DFT results

(0001) face of wurtzite-structure ZnO after hydroxylation, carrying 5.6 OH bridges per nm², C atom (in C2H7InNO; bonded to 3 H and N; one of 2 alike) of the adsorbed product of the step O-In(NMe2)2* + H2O → O-In(NMe2)(OH)* + HNMe2 (earlier: In(NMe2)3 monomer binds at O-H and loses NMe2 as HNMe2), at a coverage of 0.92/nm² by r2SCAN ΔSCF on r2SCAN+rVV10 geometries (remark: its lab check passed, but had no case like this; the slab has an unscreened polarization field; the slab's own field lowers the top's lines by roughly 0.2 eV against the substrate's; the product may have lower forms) -> BE(C 1s) relative to E_vac of the surface prior to adsorption (single-line experimental calibration) 288.83 eV
Mo(110)-(2×1)-O (θ = 1/2, 3-fold hollow sites), C atom (in C12H10Co2O6; bonded to O, C and 2 Co) of reacted dicobalt hexacarbonyl tert-butylacetylene (rearranged), at a coverage of 0.55/nm² by RPBE ΔSCF on r2SCAN+rVV10 geometries (remark: its lab check passed, but had no case like this; other products may be lower) -> C 1s BE (vs. EF, one-point calibration to experiment) 285.29 eV
hydroxylated m-HfO2(001) at a bridging OH coverage of 7.6 nm⁻², C atom (in C4HF6; bonded to 2 F and C, and to O of the surface) of reacted hexafluorobutadiene (turned into C4HF6 (with H from the slab, on Hf and O)), at a coverage of 0.95/nm² by HSE06 ΔSCF on r2SCAN+rVV10 geometries (remark: its lab check passed, but had no case like this; other products may be lower) -> BE(C 1s) relative to E_vac of the surface prior to adsorption (single-line experimental calibration) 296.96 eV
fluorinated bixbyite Y2O3(111) at a bridging F coverage of 3.1 nm⁻², C atom (in C5H7O2; bonded to O and 2 C; one of 2 alike) of reacted acetylacetone (enol) (split into C5H7O2 (on Y) and H (on O)), at a coverage of 0.52/nm² by PBEsol ΔSCF on r2SCAN+rVV10 geometries (remark: its lab check passed, but had no case like this; other products may be lower; less sure, as electrons probably drifted into a level that the hole pulls down) -> BE(C 1s) relative to E_vac of the surface prior to adsorption (single-line experimental calibration) 291.77 eV
pristine β-Ga2O3(010), C atom (bonded to 3 H and C; C-C 1.49 Å) of intact adsorbed acetylacetone (enol), at a coverage of 0.73/nm² by PBEsol ΔSCF on r2SCAN+rVV10 geometries (remark: its lab check passed, but had no case like this; the surface is metastable, as it has a lower form; at best metastable, as a reacted form is lower; a bond of the surface opens) -> BE(C 1s) relative to E_vac of the surface prior to adsorption (single-line experimental calibration) 290.76 eV
pristine copper (111) substrate, C atom (bonded to 3 H and Cl) of intact adsorbed CH3Cl, at a coverage of 1.14/nm² by r2SCAN ΔSCF on r2SCAN+rVV10 geometries -> C 1s BE (vs. EF, one-point calibration to experiment) 285.81 eV
hydroxylated monoclinic ZrO2(-111), with 4.5 bridging OH per nm², C atom (bonded to 2 F and 2 C; one of 4 alike) of intact adsorbed octafluorocyclobutane, coverage 0.75 per nm² by HSE06 ΔSCF on r2SCAN+rVV10 geometries (remark: its lab check passed, but had no case like this) -> BE(C 1s) relative to E_vac of the surface prior to adsorption (single-line experimental calibration) 296.80 eV
clean Si-Co-Si trilayer-terminated CoSi2(111), C atom (bonded to O and Co, and to Co of the surface) of intact adsorbed Co2(CO)8, at a coverage of 0.91/nm² by RPBE ΔSCF on r2SCAN+rVV10 geometries (remark: its lab check passed, but had no case like this; at best metastable, as a reacted form is lower) -> C 1s BE (vs. EF, one-point calibration to experiment) 284.97 eV
pristine ruthenium (0001) substrate, C atom (bonded to H, 2 C and Ru; one of 5 alike) of intact adsorbed RuCp2, at a coverage of 0.99/nm² by r2SCAN ΔSCF on r2SCAN+rVV10 geometries (remark: its lab check passed, but had no case like this; partly dissociated, with a bond stretched by over 18%; a charge-transfer final state, so the main line may lie higher) -> C 1s BE (vs. EF, one-point calibration to experiment) 284.82 eV
bare Ta(110), C atom (bonded to 3 H and Si; one of 5 alike) of intact adsorbed SiMe3(NHSiMe3), coverage 0.81 per nm² by PBEsol ΔSCF on r2SCAN+rVV10 geometries (remark: its lab check passed, but had no case like this; the hole is probably overscreened in this small cell; a charge-transfer final state, so the main line may lie higher) -> C 1s BE (vs. EF, one-point calibration to experiment) 285.13 eV
NH2- and NH-covered beta-phase Si3N4(0001) (6.0 and 6.0 per nm², respectively), C atom (in a molecule with no bond to the surface; bonded to 3 H and C) of intact adsorbed BuOH, at a coverage of 0.67/nm² by r2SCAN ΔSCF on r2SCAN+rVV10 geometries (remark: its lab check passed, but had no case like this) -> BE(C 1s) relative to E_vac of the surface prior to adsorption (single-line experimental calibration) 289.20 eV
OH/H2O-terminated GaN(0001) (3:1, one adsorbate on each top Ga atom), C atom (in C6H8N, which has no bond to the surface; bonded to H and 2 C; one of 5 alike) of reacted aniline (turned into C6H8N (with H from the slab, with no bond to the surface)), at a coverage of 0.95/nm² by r2SCAN ΔSCF on r2SCAN+rVV10 geometries (remark: its lab check passed, but had no case like this; the slab has an unscreened polarization field; the surface is metastable, as it has a lower form; the slab's own field lowers the top's lines by roughly 0.2 eV against the substrate's; other products may be lower) -> BE(C 1s) relative to E_vac of the surface prior to adsorption (single-line experimental calibration) 290.24 eV
am-Ta2O5 with a surface OH concentration of 4.7 per nm², C atom (in C7H12NOZr; bonded to 3 H and N; one of 2 alike) of the adsorbed product of the step O-Zr(C5H5)(NMe2)2* + H2O → O-Zr(C5H5)(NMe2)(OH)* + HNMe2 (earlier: ZrCp(NMe2)3 binds at O-H and loses NMe2 as HNMe2), at a coverage of 0.79/nm² by HSE06 ΔSCF on r2SCAN+rVV10 geometries (remark: its lab check passed, but had no case like this; one small patch, and a learned potential made the glass; the surface is metastable, as it has a lower form; the product may have lower forms) -> BE(C 1s) relative to E_vac of the surface prior to adsorption (single-line experimental calibration) 290.50 eV
pristine rhodium (111) substrate, C atom (in C5H5Ru; bonded to H, 2 C and Ru; one of 5 alike) of reacted RuCp2 (split into C5H5Ru (on Rh) and C5H5 (on Rh)), at a coverage of 1.01/nm² by r2SCAN ΔSCF on r2SCAN+rVV10 geometries (remark: its lab check passed, but had no case like this; other products may be lower) -> C 1s BE (vs. EF, one-point calibration to experiment) 284.50 eV
bare Co(0001), C atom (bonded to H and 2 C, and to Co of the surface; one of 4 alike) of intact adsorbed CoCp2, coverage 1.19 per nm² by PBEsol ΔSCF on r2SCAN+rVV10 geometries (remark: its lab check passed, but had no case like this; partly dissociated, with a bond stretched by over 18%; at best metastable, as a reacted form is lower) -> C 1s BE (vs. EF, one-point calibration to experiment) 283.90 eV
bare (110) surface of rutile TiO2, C atom (in C5HF6O2; bonded to H and 2 C) of reacted hexafluoroacetylacetone (enol) (split into C5HF6O2 (on Ti) and H (on O)), at a coverage of 0.87/nm² by HSE06 ΔSCF on r2SCAN+rVV10 geometries (remark: its lab check passed, but had no case like this; other products may be lower) -> BE(C 1s) relative to E_vac of the surface prior to adsorption (single-line experimental calibration) 290.52 eV
hydroxylated (1-102)-oriented α-Al2O3 slab with 4.1 singly coordinated and 4.1 bridging OH groups per nm², C atom (bonded to 3 H and C) of intact adsorbed EtSH, at a coverage of 0.82/nm² by HSE06 ΔSCF on r2SCAN+rVV10 geometries (remark: its lab check passed, but had no case like this; at best metastable, as a reacted form is lower) -> BE(C 1s) relative to E_vac of the surface prior to adsorption (single-line experimental calibration) 290.18 eV
bare cubic TaN(100), distorted, C atom (bonded to 2 O and C, and to N of the surface) of intact adsorbed EtCOOH, coverage 0.65 per nm² by RPBE ΔSCF on r2SCAN+rVV10 geometries (remark: its lab check passed, but had no case like this; the thin slab distorts; the surface is metastable, as it has a lower form; the slab is probably too thin, so it may be 0.4 eV off; at best metastable, as a reacted form is lower) -> C 1s BE (vs. EF, one-point calibration to experiment) 288.74 eV
clean 4H-SiC(11-20) surface, C atom (bonded to 3 H and C) of intact adsorbed acetic acid, at a coverage of 0.93/nm² by r2SCAN ΔSCF on r2SCAN+rVV10 geometries (remark: at best metastable, as a reacted form is lower) -> BE(C 1s) relative to E_vac of the surface prior to adsorption (single-line experimental calibration) 290.04 eV, C 1s BE shift from the substrate signal 2.23 eV, initial-state contribution to the C 1s core-level shift relative to the substrate peak 0.78 eV, final-state (screening) contribution to the C 1s binding energy shift from the substrate line 1.45 eV
am-InGaZnO4 with a surface OH concentration of 6.9 per nm², C atom (in C5H14NOSn; bonded to 3 H and C; one of 2 alike) of the adsorbed product of the step O-Sn(iPr)(NMe2)2* + H2O → O-Sn(iPr)(NMe2)(OH)* + HNMe2 (earlier: Sn(iPr)(NMe2)3 binds at O-H and loses NMe2 as HNMe2), at a coverage of 0.86/nm² by r2SCAN ΔSCF on r2SCAN+rVV10 geometries (remark: its lab check passed, but had no case like this; one small patch, and a learned potential made the glass; the surface is metastable, as it has a lower form; the product may have lower forms) -> BE(C 1s) relative to E_vac of the surface prior to adsorption (single-line experimental calibration) 289.93 eV
am-SiO2 with a surface OH concentration of 4.1 per nm², C atom (in C2H5OSb; bonded to 2 H, O and C) of the adsorbed product of the step O-H* + O-Sb(OEt)2* → (O)2Sb(OEt)* + EtOH (earlier: Sb(OEt)3 binds at O-H and loses OEt as EtOH), at a coverage of 0.69/nm² by HSE06 ΔSCF on r2SCAN+rVV10 geometries (remark: its lab check passed, but had no case like this; one small patch, and a learned potential made the glass; the surface is metastable, as it has a lower form; the product may have lower forms; less sure, as electrons probably drifted into a level that the hole pulls down) -> BE(C 1s) relative to E_vac of the surface prior to adsorption (single-line experimental calibration) 291.73 eV
Si0.5Ge0.5(100) surface with OH bound to the Si atom and H to the Ge atom of each dimer, on alternating sides of the row, C atom (in C4H10Al; bonded to 3 H and C; one of 2 alike) of reacted AlEt3 (split into C4H11AlO (with OH from the slab, with no bond to the surface) and C2H5 (on Si)), at a coverage of 0.82/nm² by PBEsol ΔSCF on r2SCAN+rVV10 geometries (remark: its lab check passed, but had no case like this; one random arrangement of the alloy; other products may be lower) -> BE(C 1s) relative to E_vac of the surface prior to adsorption (single-line experimental calibration) 289.37 eV
bare (100) face of TiN, C atom (bonded to 2 H, O and C; one of 4 alike) of intact adsorbed Si(OEt)4, at a coverage of 0.86/nm² by r2SCAN ΔSCF on r2SCAN+rVV10 geometries (remark: its lab check passed, but had no case like this; the hole is probably overscreened in this small cell) -> C 1s BE (vs. EF, one-point calibration to experiment) 287.56 eV
bare (110) surface of rutile SnO2, C atom (in C5HF6O2; bonded to H and 2 C) of reacted hexafluoroacetylacetone (enol) (split into C5HF6O2 (on Sn) and H (on O)), at a coverage of 0.78/nm² by r2SCAN ΔSCF on r2SCAN+rVV10 geometries (remark: its lab check passed, but had no case like this; other products may be lower) -> BE(C 1s) relative to E_vac of the surface prior to adsorption (single-line experimental calibration) 290.72 eV
pristine tungsten (110) substrate, C atom (bonded to 2 H and 2 C, and to W of the surface) of intact adsorbed tricarbonyl(1,3-cyclohexadiene)ruthenium, at a coverage of 0.88/nm² by r2SCAN ΔSCF on r2SCAN+rVV10 geometries (remark: its lab check passed, but had no case like this; partly dissociated, with a bond stretched by over 18%) -> C 1s BE (vs. EF, one-point calibration to experiment) 285.06 eV
pristine iridium (111) substrate, C atom (bonded to 2 H, N and C; one of 4 alike) of intact adsorbed Hf(NEtMe)4, at a coverage of 0.63/nm² by PBEsol ΔSCF on r2SCAN+rVV10 geometries (remark: its lab check passed, but had no case like this; a charge-transfer final state, so the main line may lie higher) -> C 1s BE (vs. EF, one-point calibration to experiment) 285.53 eV
clean (001)-oriented C54 TiSi2 surface, C atom (in C3H8N; bonded to 3 H and N) of reacted Ti(NEtMe)4 (split into C9H24N3Ti (on Si and Ti) and C3H8N (on Ti)), at a coverage of 0.64/nm² by RPBE ΔSCF on r2SCAN+rVV10 geometries (remark: its lab check passed, but had no case like this; the thin slab distorts; the surface is metastable, as it has a lower form; other products may be lower) -> C 1s BE (vs. EF, one-point calibration to experiment) 285.23 eV
bare (100) face of MgO, C atom (in a molecule with no bond to the surface; bonded to 2 H and 2 C; one of 2 alike) of intact adsorbed Ru(EtCp)2, at a coverage of 0.71/nm² by HSE06 ΔSCF on r2SCAN+rVV10 geometries (remark: its lab check passed, but had no case like this) -> BE(C 1s) relative to E_vac of the surface prior to adsorption (single-line experimental calibration) 289.88 eV
clean diamond(100)-(2×1) surface with symmetric dimers, C atom (in C2H5S; bonded to 2 H, C and S) of reacted EtSH (split into C2H5S (on C) and H (on C)), at a coverage of 0.99/nm² by HSE06 ΔSCF on r2SCAN+rVV10 geometries (remark: its lab check passed, but had no case like this; other products may be lower) -> BE(C 1s) relative to E_vac of the surface prior to adsorption (single-line experimental calibration) 290.55 eV, C 1s BE shift from the substrate signal -0.45 eV
bare (111) face of Cu2O, C atom (bonded to O and 2 C; one of 2 alike) of intact adsorbed acetylacetone (enol), at a coverage of 0.81/nm² by r2SCAN ΔSCF on r2SCAN+rVV10 geometries (remark: its lab check passed, but had no case like this; another termination may be more stable; the surface is metastable, as it has a lower form; includes a rearrangement of the slab; less sure, as electrons probably drifted into a level that the hole pulls down) -> BE(C 1s) relative to E_vac of the surface prior to adsorption (single-line experimental calibration) 291.59 eV
bare silicon (111) in the adatom and rest-atom (2×2) reconstruction, C atom (bonded to H and 2 C; one of 2 alike) of intact adsorbed pyridine, at a coverage of 0.65/nm² by r2SCAN ΔSCF on r2SCAN+rVV10 geometries (remark: the real surface's full reconstruction is left out) -> BE(C 1s) relative to E_vac of the surface prior to adsorption (single-line experimental calibration) 288.86 eV